compound & space group & system & functional & remark & result \\
\hline
KSO$_4$ & P$\bar{1}$ & phosphorus incorporated on the oxygen sublattice (site 4 of 4), 1 out of 16 & mBJ & - & net spin magnetization integrated over the cell 1 Bohr magnetons; maximum local spin moment 0.408 Bohr magnetons \\
TiS3 & P21/m & Cu substituting for Ti, 1 in 8 & rVV10 & doubtful: the moment doesn't fit the electron count, so bands are partly filled on this k-mesh & net spin magnetization integrated over the cell 0.546 Bohr magnetons; maximum local spin moment 0.072 Bohr magnetons \\
MgCd2SSe2 & Imm2 & Bi substituting for Se, 1 in 10 & PBEsol & - & net spin magnetization integrated over the cell 1 Bohr magnetons; maximum local spin moment 0.248 Bohr magnetons \\
TlGeVCl$_6$ & P312 & neutral native vanadium interstitial, 27-atom supercell & PBEsol & - & net spin magnetization integrated over the cell 11 Bohr magnetons; maximum local spin moment 2.321 Bohr magnetons \\
TlSe-type In$_{0.5}$Ga$_{0.5}$Te & - & vanadium incorporated on the gallium sublattice, 1 out of 8 & r²SCAN & - & net spin magnetization integrated over the cell 1.928 Bohr magnetons; maximum local spin moment 2.055 Bohr magnetons \\
epsilon-InSe & - & titanium incorporated on the indium sublattice (site 2 of 2), 1 out of 16 & BEEF-vdW & - & net spin magnetization integrated over the cell 0.985 Bohr magnetons; maximum local spin moment 0.745 Bohr magnetons \\
ordered Ga$_{0.75}$Al$_{0.25}$N & Pmm2 & oxygen incorporated on the nitrogen sublattice (next to 1 Al and 3 Ga), 1 out of 16 & r2SCAN+D3(BJ)-ATM & doubtful & net spin magnetization integrated over the cell 0.312 Bohr magnetons; maximum local spin moment 0.015 Bohr magnetons \\
PbZnS$_2$ & P3m1 & neutral lead vacancy (3-fold site), 32-atom supercell & r2SCAN+D3(BJ) & doubtful: the moment doesn't fit the electron count, so bands are partly filled on this k-mesh & net spin magnetization integrated over the cell 1.889 Bohr magnetons; maximum local spin moment 0.450 Bohr magnetons \\
Ac$_2$SiBr$_2$ & - & neutral silicon-on-bromine antisite in a sheet, 35-atom supercell & HISS & doubtful & net spin magnetization integrated over the cell 1 Bohr magnetons \\
MnGa2S2Se2 & P1 & neutral Se vacancy (site 1 of 2), 35-atom cell & PBEsol & - & net spin magnetization integrated over the cell 25 Bohr magnetons; maximum local spin moment 4.141 Bohr magnetons \\
Sc$_2$ZnVO$_6$ & P1 & neutral oxygen vacancy (site 5 of 6), 30-atom supercell & r²SCAN & - & net spin magnetization integrated over the cell 5 Bohr magnetons; maximum local spin moment 1.506 Bohr magnetons \\
Fr2MnCl4 & I4/mmm & Te substituting for Cl (next to 1 Mn), 1 in 16 & TASK & - & net spin magnetization integrated over the cell 1 Bohr magnetons; maximum local spin moment 4.633 Bohr magnetons \\
clinoenstatite-type MgGeO$_3$ & - & molybdenum incorporated on the magnesium sublattice (site 2 of 2), 8.33% Mo doping & PBEsol+SOC & doubtful: the moment doesn't fit the electron count, so bands are partly filled on this k-mesh & net spin magnetization integrated over the cell 2.995 Bohr magnetons; maximum local spin moment 2.423 Bohr magnetons; largest orbital moment magnitude on any atom 0.072 Bohr magnetons \\
RbNaO & P4/nmm & neutral Rb vacancy, 24-atom cell & PBEsol+D3(BJ) & - & net spin magnetization integrated over the cell 1 Bohr magnetons; maximum local spin moment 0.162 Bohr magnetons \\
ordered Cd$_{0.25}$Zn$_{0.75}$O & R$\bar{3}$m & aluminum incorporated on the zinc sublattice (site 2 of 2), 16.7% Al doping & PBEsol+D3 & doubtful & net spin magnetization integrated over the cell 0.108 Bohr magnetons; maximum local spin moment 0.058 Bohr magnetons \\
Ag$_3$TeSe$_3$Br & R3m & bismuth incorporated on the selenium sublattice, 1 out of 12 & rev-vdW-DF2 & - & net spin magnetization integrated over the cell 1 Bohr magnetons; maximum local spin moment 0.300 Bohr magnetons \\
nevskite (BiSe) & - & tantalum incorporated on the bismuth sublattice (site 1 of 3), 1 out of 18 & rev-vdW-DF2 & doubtful: the moment doesn't fit the electron count, so bands are partly filled on this k-mesh & net spin magnetization integrated over the cell 1.752 Bohr magnetons; maximum local spin moment 0.797 Bohr magnetons \\
Mg2RuFeO6 & R3 & neutral Mg vacancy (site 1 of 2), 40-atom cell & SCAN+rVV10 & - & net spin magnetization integrated over the cell 30 Bohr magnetons; maximum local spin moment 4.027 Bohr magnetons \\
Sr$_3$WO$_6$ & R$\bar{3}$ & tantalum incorporated on the tungsten sublattice (site 1 of 2), 1 out of 4 & BLYP & - & net spin magnetization integrated over the cell 1 Bohr magnetons; maximum local spin moment 0.098 Bohr magnetons \\
cubic double perovskite Sr$_2$AlTaO$_6$ & - & palladium incorporated on the tantalum sublattice, 1 out of 4 & r²SCAN & doubtful: the moment doesn't fit the electron count, so bands are partly filled on this k-mesh & net spin magnetization integrated over the cell 0.752 Bohr magnetons; maximum local spin moment 0.113 Bohr magnetons \\
ordered Mg$_{0.5}$Zn$_{0.5}$O & I$\bar{4}$2d & lithium incorporated on the zinc sublattice, doped with 25% lithium and biaxially strained by +0.75% in the (001) plane & r²SCAN & - & net spin magnetization integrated over the cell 1 Bohr magnetons; maximum local spin moment 0.145 Bohr magnetons \\
Fr$_3$IrF$_6$ & Fm$\bar{3}$m & neutral oxygen interstitial defect, 30-atom supercell & r2SCAN+D3(BJ) & - & net spin magnetization integrated over the cell 2 Bohr magnetons \\
Cr$_5$Ir & P4/mmm & neutral chromium vacancy (14-fold site), 24-atom supercell & PBEsol & doubtful & net spin magnetization integrated over the cell 1.048 Bohr magnetons; maximum local spin moment 0.305 Bohr magnetons \\
orthorhombic CaTiO3 & Pnma & Sc substituting for Ca, 1 in 8 & HSE06 & doubtful & net spin magnetization integrated over the cell 0.500 Bohr magnetons; maximum local spin moment 0.058 Bohr magnetons \\